InAl4N4As (space group I-4) by r²SCAN -> ρ 4.431 g/cm^3, mean NN distance 1.981 Å, a-axis lattice constant 7.409 Å, lattice parameter c 4.828 Å, N-site bond length averaged over the 4 nearest neighbours 1.994 Å
Au2SnSb2 (space group R-3m), -1.5% biaxial strain in the (0001) plane by r²SCAN -> a-axis lattice constant 4.083 Å, lattice parameter c 24.90 Å, ρ 10.48 g/cm^3, mean NN distance 2.847 Å, smallest first-neighbour distance of antimony 2.853 Å, maximum first-shell Sb–neighbour separation r_max 3.031 Å